Computed values

PBEsol run on Eu4O4SeS in C2/m finished: alloy formation enthalpy from the P3̄m1 parent compounds Eu₂O₂S and Eu₂O₂Se = 5.905 meV per atom, ν (Hill average) = 0.284, polycrystalline longitudinal sound velocity = 4.679 km s⁻¹, transverse elastic wave velocity in the polycrystal = 2.570 km s⁻¹, ΘD (elastic) = 328.8 K